- V_Ru in a-Ru46W28N26, mean over sites: RPBE on r2SCAN geometries (remark: not checked against measurements; a learned potential made the glass; only 2 sites gave a value; sites were chosen for an easy hop of the host's atom) vacancy-mediated migration barrier of an adjacent Ru atom into the empty site 0.86 eV